{"compound": "bare Cu(111)", "system": "reaction Ru(chd)(CO)3 → Ru(chd)(CO)2* + CO* (Ru(chd)(CO)3 = tricarbonyl(1,3-cyclohexadiene)ruthenium) at a full inhibitor layer of aniline (bound by aniline → C6H6N* + ½ H2; 5.4 per nm²), less one molecule per cell,, 1.48 nm² cell, gas at 10 Pa", "method": "transition-state theory on rev-vdW-DF2//r2SCAN+rVV10", "remark": "not checked against measurements; from a constrained structure, not a true saddle; with estimated vibrations", "Arrhenius activation energy of the surface reaction starting from the adsorbed state at 250 °C [eV]": 2.98, "log10 of the rate constant from the adsorbed state in s⁻¹ at 250 °C": -16.2, "log10 of the probability of reaction per gas-surface collision at 250 °C": -30.9}
{"compound": "amorphous HfO2 surface bearing 6.7 OH groups per nm²", "system": "reaction O-H* + Hf(NO3)4 → O-Hf(NO3)3* + HNO3 at a full inhibitor layer of (dimethylamino)trimethylsilane (bound by SiMe3(NMe2) + H* → SiC3H9* + C2H7N; 2.5 per nm²), less one molecule per cell,, 1.19 nm² cell", "method": "optB88-vdW//r2SCAN+rVV10", "remark": "not checked against measurements; one patch of a glass that a learned potential made", "ΔEr for non-interacting reactants going to non-interacting products [eV]": -1.40}
{"compound": "amorphous SiO2 surface bearing 4.1 OH groups per nm²", "system": "reaction O-H* + Y(MeCp)3 → O-Y(MeCp)2* + MeCpH (Y(MeCp)3 = tris(methylcyclopentadienyl)yttrium) at a full inhibitor layer of (dimethylamino)trimethylsilane (bound by SiMe3(NMe2) + H* → SiC3H9* + C2H7N; 2.8 per nm²), less one molecule per cell,, 1.45 nm² cell, gas at 10 Pa", "method": "transition-state theory on HSE06-D3(BJ)//r2SCAN+rVV10", "remark": "not checked against measurements; one patch of a glass that a learned potential made; the slab has a lower form; with estimated vibrations", "base-10 logarithm of the per-site net rate in s⁻¹ at 150 °C, assuming no competing reactions": -3.5, "base-10 logarithm of the per-site net rate in s⁻¹ at 250 °C, assuming no competing reactions": -3.5, "base-10 logarithm of the per-site net rate in s⁻¹ at 350 °C, assuming no competing reactions": -3.4}
{"compound": "bare Ru(0001)", "system": "reaction C7H18NSi* + H2 → SiMe3(NEt2) + H* at a full inhibitor layer of (diethylamino)trimethylsilane (bound by SiMe3(NEt2) → SiC7H18N* + ½ H2; 1.9 per nm²), 1.57 nm² cell, gas at 10 Pa", "method": "transition-state theory on rev-vdW-DF2//r2SCAN+rVV10", "remark": "r2SCAN+rVV10 missed its lab check on layers' densities and losses; includes a rearrangement of the surface; other bonds change too; the adsorbed molecule has a nearly broken bond; the loss may only thin the layer; the saddle covers only part of the step", "base-10 logarithm of the per-site net rate in s⁻¹ at 150 °C, assuming no competing reactions": 2.3, "base-10 logarithm of the per-site net rate in s⁻¹ at 250 °C, assuming no competing reactions": 2.6, "base-10 logarithm of the per-site net rate in s⁻¹ at 350 °C, assuming no competing reactions": 2.7, "base-10 logarithm of the per-site net rate in s⁻¹ at 450 °C, assuming no competing reactions": 2.8}
{"compound": "bare (010) surface plane of NiSi (Pnma indexing, shortest cell edge along b)", "system": "reaction MoCl5 → MoCl4* + Cl* at a full inhibitor layer of butanethiol (bound by BuSH → C4H9S* + H*; 4.4 per nm²), 1.13 nm² cell, gas at 10 Pa", "method": "transition-state theory on optB88-vdW//r2SCAN+rVV10", "remark": "not checked against measurements; each molecule is taken to wait as the bound ion; other bonds change too; the adsorbed precursor is ionized, so this holds only at about one per cell; the product can fall back, so it assumes a further step that takes 1 s; the slab has a lower form; with estimated vibrations", "base-10 logarithm of the per-site net rate in s⁻¹ at 250 °C, assuming no competing reactions": -9.4, "base-10 logarithm of the per-site net rate in s⁻¹ at 400 °C, assuming no competing reactions": -9.3, "base-10 logarithm of the per-site net rate in s⁻¹ at 550 °C, assuming no competing reactions": -10.1}
{"compound": "bare tungsten(110)", "system": "reaction C6H6N* + NH3 → aniline + NH2* at a full inhibitor layer of aniline (bound by aniline → C6H6N* + ½ H2; 2.7 per nm²), 1.48 nm² cell", "method": "r2SCAN+rVV10", "Bader charge of the reacting H atom at the transition state [e]": 0.51}
{"compound": "bare TiN(100)", "system": "bis(ethylcyclopentadienyl)ruthenium adsorbed on a full inhibitor layer of iodoethane (bound by EtI → C2H5* + I*; 1.7 per nm²), 1.78 nm² cell, gas at 10 Pa", "method": "transition-state theory on r2SCAN+rVV10", "remark": "not checked against measurements; with estimated vibrations", "log10(θ) at adsorption-desorption equilibrium for the intact molecule, 250 °C, reactions ignored": 0.0}
{"compound": "native-oxide model for ruthenium consisting of a disordered RuO2 layer on Ru(0001) with 3.8 OH per square nanometre", "system": "reaction C4H9S* + H2 → BuSH + H* at a full inhibitor layer of butanethiol (bound by BuSH + OH* → C4H9S* + H2O; 3.8 per nm²), 1.57 nm² cell", "method": "RPBE//r2SCAN+rVV10", "remark": "r2SCAN+rVV10 missed its lab check on layers' densities and losses; its electronic state is in doubt; one patch of a glass that a learned potential made; other bonds change too", "ΔEr for non-interacting reactants going to non-interacting products [eV]": -0.03}
{"compound": "Si(100)-(2×1), with one Cl on each dimer atom", "system": "MoCl5 adsorbed, 1.18 nm² cell", "method": "r2SCAN+rVV10", "remark": "not checked against measurements", "molecular ΔE_ads (negative for binding) [eV]": -0.40}
{"compound": "hydroxylated monoclinic ZrO2(-111) with 4.5 bridging OH nm⁻²", "system": "reaction O-H* + Ru(cymene)(chd) → O-Ru(cymene)(chd·H)* (Ru(cymene)(chd) = (1,3-cyclohexadiene)(p-cymene)ruthenium), 1.33 nm² cell, gas at 10 Pa", "method": "transition-state theory on rev-vdW-DF2//r2SCAN+rVV10", "remark": "this method missed its lab check on sticking probabilities; a lower path may exist; the product can fall back, so it assumes a further step that takes 1 s; the saddle may be that of another motion; with estimated vibrations", "base-10 logarithm of the per-site net rate in s⁻¹ at 150 °C, assuming no competing reactions": -16.7, "base-10 logarithm of the per-site net rate in s⁻¹ at 250 °C, assuming no competing reactions": -16.5, "base-10 logarithm of the per-site net rate in s⁻¹ at 350 °C, assuming no competing reactions": -16.3, "base-10 logarithm of the per-site net rate in s⁻¹ at 450 °C, assuming no competing reactions": -16.1}
{"compound": "amorphous Al2O3 surface bearing 7.2 OH groups per nm²", "system": "reaction C8H17S* + H2 → OctSH + H* at a full inhibitor layer of 1-octanethiol (bound by OctSH + OH* → C8H17S* + H2O; 4.5 per nm²), 1.11 nm² cell", "method": "rev-vdW-DF2//r2SCAN+rVV10", "remark": "r2SCAN+rVV10 missed its lab check on layers' densities and losses; one patch of a glass that a learned potential made; the slab has a lower form", "reaction barrier from the adsorbed state [eV]": 1.43, "ΔE‡ relative to the separated reactants [eV]": 1.40, "final-state energy with products adsorbed, relative to reactants at infinite separation [eV]": 0.74, "ΔEr for non-interacting reactants going to non-interacting products [eV]": 1.66, "byproduct desorption energy, E_des [eV]": 0.92}
{"compound": "bare platinum(111)", "system": "reaction Hf(NMe2)4 → Hf(NMe2)3* + NMe2* (Hf(NMe2)4 = tetrakis(dimethylamido)hafnium) at a full inhibitor layer of butanal (bound by butanal → C4H7O* + ½ H2; 5.4 per nm²), less one molecule per cell,, 1.67 nm² cell, gas at 10 Pa", "method": "transition-state theory on rev-vdW-DF2//r2SCAN+rVV10", "remark": "not checked against measurements; from a constrained structure, not a true saddle; the final products' energy is unknown; the reference layer relaxed to a lower form; with estimated vibrations", "base-10 logarithm of the per-site net rate in s⁻¹ at 150 °C, assuming no competing reactions": -33.8, "base-10 logarithm of the per-site net rate in s⁻¹ at 250 °C, assuming no competing reactions": -28.7, "base-10 logarithm of the per-site net rate in s⁻¹ at 350 °C, assuming no competing reactions": -25.3}
{"compound": "bare Mo(110)", "system": "reaction [C6H13S]* + MoO2Cl2 → Cl* + [C6H13S]MoO2Cl* at a full inhibitor layer of hexanethiol (bound by HexSH → C6H13S* + ½ H2; 5.9 per nm²), 1.54 nm² cell, gas at 10 Pa", "method": "transition-state theory on rev-vdW-DF2//r2SCAN+rVV10", "remark": "not checked against measurements; from a constrained structure, not a true saddle; other bonds change too; the top may be a constrained point on the way into the layer; with estimated vibrations", "base-10 logarithm of the per-site net rate in s⁻¹ at 250 °C, assuming no competing reactions": -21.5, "base-10 logarithm of the per-site net rate in s⁻¹ at 400 °C, assuming no competing reactions": -16.8, "base-10 logarithm of the per-site net rate in s⁻¹ at 550 °C, assuming no competing reactions": -13.8}
{"compound": "β-Si3N4(0001) with 6.0 Cl and 6.0 NH per nm²", "system": "tricarbonyl(2,3-dimethylbutadiene)ruthenium adsorbed, 1.50 nm² cell", "method": "transition-state theory on ωB97M-V//r2SCAN+rVV10", "remark": "not checked against measurements", "150 °C rate constant for desorption as the intact molecule, as log10(k/s⁻¹)": 12.7}
{"compound": "bare TaN(100), cubic phase, distorted", "system": "HfCl4 adsorbed on a full inhibitor layer of aniline (bound by aniline → C6H6N* + ½ H2; 3.9 per nm²), 1.54 nm² cell", "method": "rev-vdW-DF2//r2SCAN+rVV10", "remark": "not checked against measurements; its electronic state is in doubt; the ideal slab's distortion is peculiar to this cell", "molecular ΔE_ads (negative for binding) [eV]": -0.36}
{"compound": "a-MoO3 with 4.1 OH/nm² (Mo native oxide model)", "system": "MoCl5 adsorbed on a full inhibitor layer of acetic acid (bound by AcOH + OH* → C2H3O2* + H2O; 4.1 per nm²), less one molecule per cell,, 1.46 nm² cell, gas at 10 Pa", "method": "transition-state theory on HSE06-D3(BJ)//r2SCAN+rVV10", "remark": "not checked against measurements; a structure isn't fully relaxed; one patch of a glass that a learned potential made; the reference layer relaxed to a lower form; with estimated vibrations", "log10(θ) at adsorption-desorption equilibrium for the intact molecule, 400 °C, reactions ignored": -7.9}